First-principles data

Cu(110) (clean surface), tricarbonyl(trimethylenemethane)ruthenium adsorbed, slab cell with a surface area of 1.08 nm² by r2SCAN+rVV10 (remark: the adsorbed molecule has a nearly broken bond) -> adsorption energy of the intact molecule, negative when bound -2.90 eV
model SiOCH: methylated a-SiO2, 2.8 Si-CH3 nm⁻², 1.4 OH nm⁻², reaction Ru(tmm)(CO)3 → Ru(tmm)(CO)2* + CO (Ru(tmm)(CO)3 = tricarbonyl(trimethylenemethane)ruthenium) at a full inhibitor layer of (tert-butyl)(dimethylamino)dimethylsilane (bound by SiMe2(tBu)(NMe2) + H* → SiC6H15* + C2H7N; 0.7 per nm²), 1.45 nm² slab cell, gas phase at 10 Pa by transition-state theory on optB88-vdW//r2SCAN+rVV10 (remark: not checked against measurements; a spectator ligand has slipped on or left its metal; from a constrained structure, not a true saddle; one patch of a glass that a learned potential made; the constraint may raise the top; the slab may have a lower form; the true top may be higher; with estimated vibrations) -> Arrhenius activation energy Ea with the adsorbed state as initial state, T = 250 °C 2.21 eV, lg(k/s⁻¹) for the reaction starting from the adsorbed state, 250 °C -8.2, log10 γ (γ = reaction probability per collision) at 250 °C -19.4
ZnO(0001) (wurtzite, hydroxylated, bridging OH 5.6/nm²), reaction C6H6N* + H* → aniline at a full inhibitor layer of aniline (bound by aniline + OH* → C6H6N* + H2O; 4.9 per nm²), slab cell with a surface area of 1.44 nm² by transition-state theory on optB88-vdW//r2SCAN+rVV10 (remark: r2SCAN+rVV10 missed its lab check on layers' densities and losses; the initial surface has a lower form; the polar slab has an unscreened field) -> activation energy of the forward reaction from the local Arrhenius slope at 250 °C 1.57 eV, common logarithm of the forward-reaction rate coefficient in s⁻¹ at 250 °C -2.2
TiN (100), bare, reaction [C6H6N]* + SiH3(NSi2H6) → NSi2H6* + [C6H6N]SiH3 at a full inhibitor layer of aniline (bound by aniline → C6H6N* + ½ H2; 4.5 per nm²), slab cell with a surface area of 1.78 nm² by rev-vdW-DF2//r2SCAN+rVV10 (remark: not checked against measurements; a higher saddle may lie on the way; other bonds change too; the top may be a constrained point on the way into the layer) -> apparent barrier (transition state vs. separated reactants) 2.65 eV
Si(100)-(2×1), with one H on each dimer atom, carrying the product of Mo(C6H6)2 → Mo(C6H6)* + C6H6, reaction Mo(C6H6)* + H2 → Mo(H2)* + C6H6 (with further changes of bonds, with the co-reactant's H-H bond parted), slab cell with a surface area of 1.18 nm² by HSE06-D3(BJ)//r2SCAN+rVV10 (remark: not checked against measurements; a lower path may exist; other bonds change too; the precursor's own reaction is doubtful; the products lie above the transition state; the reference surface isn't in its lowest form; the reference surface relaxed to a lower form; the saddle covers only an earlier part of the step) -> apparent barrier (transition state vs. separated reactants) 0.17 eV
W(110) (clean surface), reaction MoF6 → MoF5* + F* at a full inhibitor layer of (dimethylamino)trimethylsilane (bound by SiMe3(NMe2) → SiC5H14N* + ½ H2; 2.0 per nm²), 1.48 nm² slab cell, gas phase at 10 Pa by transition-state theory on rev-vdW-DF2//r2SCAN+rVV10 (remark: not checked against measurements; an unconfirmed saddle; the inhibitors move aside, over an unknown barrier; with estimated vibrations) -> log₁₀ of the net reaction rate per surface site (s⁻¹) at 250 °C, side reactions ignored 4.2, log₁₀ of the net reaction rate per surface site (s⁻¹) at 400 °C, side reactions ignored 4.1, log₁₀ of the net reaction rate per surface site (s⁻¹) at 550 °C, side reactions ignored 4.1
OH-terminated amorphous Al2O3 (7.2 OH nm⁻²), reaction MoCl5 → MoCl5* (between the inhibitors) at a full inhibitor layer of bis(dimethylamino)dimethylsilane (bound by SiMe2(NMe2)2 + H* → SiC4H12N* + C2H7N; 1.8 per nm²), 1.11 nm² slab cell, gas phase at 10 Pa by transition-state theory on rev-vdW-DF2//r2SCAN+rVV10 (remark: not checked against measurements; from a constrained structure, not a true saddle; one patch of a glass that a learned potential made; the product can fall back, so it assumes a further step that takes 1 s; the slab has a lower form; the top may be a constrained point on the way into the layer; with estimated vibrations) -> log₁₀ of the net reaction rate per surface site (s⁻¹) at 250 °C, side reactions ignored -0.7, log₁₀ of the net reaction rate per surface site (s⁻¹) at 400 °C, side reactions ignored -3.8, log₁₀ of the net reaction rate per surface site (s⁻¹) at 550 °C, side reactions ignored -5.7
a-HfO2 with 6.7 F/nm², tricarbonyl(trimethylenemethane)ruthenium adsorbed on a full inhibitor layer of aniline (bound by aniline → aniline*; 3.3 per nm²), slab cell with a surface area of 1.19 nm² by r2SCAN+rVV10 (remark: not checked against measurements; one patch of a glass that a learned potential made; the slab has a lower form) -> adsorption energy of the intact molecule, negative when bound -0.61 eV
Ru(0001) (clean surface), inhibitor layer of pinacolborane (bound by HBpin → BC6H12O2* + ½ H2), slab cell with a surface area of 1.57 nm² by optB88-vdW//r2SCAN+rVV10 (remark: r2SCAN+rVV10 missed its lab check on layers' densities and losses) -> coverage-dependent reaction energy per added molecule (0 to 0.6 molecules per nm²) -1.14 eV
OH-covered wurtzite CoO(0001) (5.7 bridging OH/nm²) as a model for the native oxide on Co, inhibitor layer of bis(dimethylamino)dimethylsilane (bound by SiMe2(NMe2)2 + H* → SiC4H12N* + C2H7N), slab cell with a surface area of 1.40 nm² by r2SCAN+rVV10 (remark: this method missed its lab check on layers' densities and losses; this form may be reached only by further steps) -> areal density at saturation (limit: no sites left, or further molecules bound more than 0.5 eV less strongly than the first) 2.8 molecules per nm²
bare (010) surface plane of NiSi (Pnma indexing, shortest cell edge along b), Mo(CO)6 adsorbed, slab cell with a surface area of 1.13 nm² by transition-state theory on rev-vdW-DF2//r2SCAN+rVV10 (remark: not checked against measurements; the slab has a lower form) -> activation energy for molecular desorption from the Arrhenius equation at 250 °C 1.03 eV, log10 of the rate coefficient for molecular desorption in s⁻¹ at 150 °C 7.0, log10 of the rate coefficient for molecular desorption in s⁻¹ at 250 °C 9.4, log10 of the rate coefficient for molecular desorption in s⁻¹ at 350 °C 10.9, log10 of the rate coefficient for molecular desorption in s⁻¹ at 450 °C 12.0
amorphous MoO3, OH coverage 4.1 nm⁻² (native MoOx model), reaction O-H* + Ru(PhEt)(Et-chd) → O-Ru(PhEt)(Et-chd·H)* (Ru(PhEt)(Et-chd) = (1-ethyl-1,4-cyclohexadiene)(ethylbenzene)ruthenium), 1.46 nm² slab cell, gas phase at 10 Pa by transition-state theory on HSE06-D3(BJ)//r2SCAN+rVV10 (remark: r2SCAN+rVV10 missed its lab check on sticking probabilities; a lower path may exist; an upper limit; from a constrained structure, not a true saddle; one patch of a glass that a learned potential made; the product can fall back, so it assumes a further step that takes 1 s; with estimated vibrations) -> log₁₀ of the net reaction rate per surface site (s⁻¹) at 150 °C, side reactions ignored -14.2, log₁₀ of the net reaction rate per surface site (s⁻¹) at 250 °C, side reactions ignored -9.1, log₁₀ of the net reaction rate per surface site (s⁻¹) at 350 °C, side reactions ignored -5.6, log₁₀ of the net reaction rate per surface site (s⁻¹) at 450 °C, side reactions ignored -4.7